Calculated properties

r²SCAN+rVV10 gives Pca21-phase HfO2 with Ce on 12.5% of cation sites, the Ce dopants taking adjacent cation planes normal to the polar phase's c axis in succession (stress-free, Hf28Ce4O64 cell, single domain, axis 1 the long one and 3 along the polarization as counted from fluorite) (remark: not checked against measurements) a piezoelectric constant d33 of -2.5 pm/V, a piezoelectric constant d31 of -2.2 pm/V, a piezoelectric constant d32 of -2.2 pm/V, a piezoelectric constant d15 of -1.7 pm/V, a piezoelectric constant d24 of 6.5 pm/V and a piezoelectric constant d33,f of a clamped film (along c) of -3.97 pm/V.
DFT-r2SCAN gives Pca2₁ Hf0.5Zr0.5O2 with 18.8% Lu on cation sites, compensated by vacancies on 4.69% of O sites (stress-free, one quasi-random Hf13Zr13Lu6O61 cell, single domain, axis 1 the long one and 3 along the polarization as counted from fluorite) (remark: not checked against measurements; the polar phase is strongly distorted) a piezoelectric constant d33 of -0.5 pm/V, a piezoelectric constant d31 of 0.4 pm/V, a piezoelectric constant d32 of -1.6 pm/V, a piezoelectric constant d15 of 2.7 pm/V, a piezoelectric constant d24 of 10.7 pm/V and a piezoelectric constant d33,f of a clamped film (along c) of -0.87 pm/V.
DFT-r2SCAN predicts that Mg-Hf co-doped wurtzite AlN with 12.5% Mg and 12.5% Hf on the cation sites (stress-free, one quasi-random Al36Mg6Hf6N48 cell, single domain) (remark: the same calculation in r2SCAN+rVV10 missed its lab check) has a piezoelectric constant d33 of 14.4 pm/V, a piezoelectric constant d31 of -5.1 pm/V, a piezoelectric constant d15 of -2.3 pm/V and a piezoelectric constant d33,f of a clamped film (along c) of 9.45 pm/V.
DFT-PBEsol predicts that wz-AlN containing Mg and Hf at overall cation-site fractions of 12.5% and 12.5%, with the dopants arranged in unbroken columns along [0001] (stress-free, Al36Mg6Hf6N48 cell, single domain) (remark: the same calculation in r2SCAN+rVV10 missed its lab check) has a piezoelectric constant d33 of 12.3 pm/V, a piezoelectric constant d31 of -4.7 pm/V, a piezoelectric constant d15 of -2.9 pm/V and a piezoelectric constant d33,f of a clamped film (along c) of 8.14 pm/V.
DFT (LDA) gives wurtzite Al0.75Sc0.25N with 12.5% Lu on the cation sublattice (stress-free, one quasi-random Al30Sc12Lu6N48 cell, single domain) (remark: the same calculation in r2SCAN+rVV10 missed its lab check) a piezoelectric constant d33 of 36.0 pm/V, a piezoelectric constant d31 of -13.0 pm/V, a piezoelectric constant d15 of -2.5 pm/V and a piezoelectric constant d33,f of a clamped film (along c) of 16.22 pm/V.
DFT (LDA) predicts that wurtzite Al0.75Sc0.25N with Zr on 6.25% of the cation sites and compensating vacancies on 2.08% of the cation sites (stress-free, one quasi-random Al32Sc12Zr3N48 cell, single domain) (remark: the same calculation in r2SCAN+rVV10 missed its lab check) has a piezoelectric constant d33 of 28.0 pm/V, a piezoelectric constant d31 of -9.8 pm/V, a piezoelectric constant d15 of -2.3 pm/V and a piezoelectric constant d33,f of a clamped film (along c) of 14.96 pm/V.
DFT (LDA) predicts that wurtzite Al0.75Sc0.25N alloyed with Si at 4.17% of the metal sites and C at 4.17% of the non-metal sites (stress-free, one quasi-random Al34Sc12Si2C2N46 cell, single domain) (remark: the same calculation in r2SCAN+rVV10 missed its lab check) has a piezoelectric constant d33 of 21.3 pm/V, a piezoelectric constant d31 of -7.6 pm/V, a piezoelectric constant d15 of -2.6 pm/V and a piezoelectric constant d33,f of a clamped film (along c) of 12.03 pm/V.
DFT (LDA) gives wurtzite GaN with Sc on 16.7% of the cation sites (stress-free, one quasi-random Ga40Sc8N48 cell, single domain) (remark: the same calculation in r2SCAN+rVV10 missed its lab check) a piezoelectric constant d33 of 6.1 pm/V, a piezoelectric constant d31 of -2.7 pm/V, a piezoelectric constant d15 of -3.7 pm/V and a piezoelectric constant d33,f of a clamped film (along c) of 3.98 pm/V.
DFT (LDA) gives polar orthorhombic (Pca21) Hf0.5Zr0.5O2 with Tb on 12.5% of the cation sites and compensating vacancies on 3.12% of the O sites (stress-free, one quasi-random Hf14Zr14Tb4O62 cell, single domain, axis 1 the long one and 3 along the polarization as counted from fluorite) (remark: not checked against measurements; functionals disagree widely) a piezoelectric constant d33 of -2.1 pm/V and a piezoelectric constant d33,f of a clamped film (along c) of -2.14 pm/V.
DFT-HSE06 gives wurtzite Ga0.75Sc0.25N with 2.08% Lu on the cation sublattice (stress-free, one quasi-random Ga35Sc12LuN48 cell, single domain) (remark: the same calculation in r2SCAN+rVV10 missed its lab check) a piezoelectric constant d33 of 8.9 pm/V, a piezoelectric constant d31 of -3.5 pm/V, a piezoelectric constant d15 of -3.2 pm/V and a piezoelectric constant d33,f of a clamped film (along c) of 5.72 pm/V.
DFT-r2SCAN gives wurtzite Ga0.75Sc0.25N with 8.33% Gd on the cation sublattice (stress-free, one quasi-random Ga32Sc12Gd4N48 cell, single domain) (remark: the same calculation in r2SCAN+rVV10 missed its lab check) a piezoelectric constant d33 of 12.9 pm/V, a piezoelectric constant d31 of -5.0 pm/V, a piezoelectric constant d15 of -3.7 pm/V and a piezoelectric constant d33,f of a clamped film (along c) of 7.78 pm/V.
r²SCAN+rVV10 predicts that Ga,Ta-codoped polar orthorhombic Hf0.5Zr0.5O2 (Pca2₁) with 6.25% Ga and 6.25% Ta on the cation sites (stress-free, one quasi-random Hf14Zr14Ga2Ta2O64 cell, single domain, axis 1 the long one and 3 along the polarization as counted from fluorite) (remark: not checked against measurements) has a piezoelectric constant d33 of -2.2 pm/V, a piezoelectric constant d31 of -5.3 pm/V, a piezoelectric constant d32 of -2.3 pm/V, a piezoelectric constant d15 of -4.3 pm/V, a piezoelectric constant d24 of 9.1 pm/V and a piezoelectric constant d33,f of a clamped film (along c) of -4.30 pm/V.